Simulation summary

Within r²SCAN ΔSCF on r²SCAN+rVV10 geometries, a Hf atom (in Br2Hf; bonded to 2 Br, and to 3 O of the surface) of the adsorbed product of the step O-H* + O-HfBr3* → (O)2HfBr2* + HBr (earlier: HfBr4 binds at O-H and loses Br as HBr) on hydroxylated monoclinic HfO2(-111), with 2.3 terminal OH and 2.3 bridging OH per nm² (coverage 0.76 per nm²) (remark: its lab check passed, but had no case like this; the product may have lower forms; less sure for a transition metal in a compound) is found to have a Hf 4f7/2 chemical shift referenced to the substrate's own Hf 4f7/2 line of -0.09 eV, a Hf 4f7/2 BE shift from the substrate line (initial-state part only) of -0.17 eV and a ΔBE_final(Hf 4f7/2) vs. substrate peak of 0.08 eV.

A Hf atom (in H2HfO2; bonded to 2 O, and to 3 O of the surface) of the adsorbed product of the step O-H* + O-Hf(OH)3* → (O)2Hf(OH)2* + H2O (earlier: HfCl4 binds at O-H and loses Cl as HCl, then H2O replaces the grafted group's Cl with OH, releasing HCl (three times)) on a-SiO2 functionalized with OH at 4.1 groups/nm² (surface coverage 0.69 nm⁻²) was studied in PBEsol ΔSCF on r²SCAN+rVV10 geometries (remark: not checked against measurements; one small patch, and a learned potential made the glass; the surface is metastable, as it has a lower form; the product may have lower forms; less sure for a transition metal in a compound), where its Hf 4f7/2 CLS relative to Hf coordinated to 4 Cl in an isolated HfCl4 molecule equals -1.17 eV.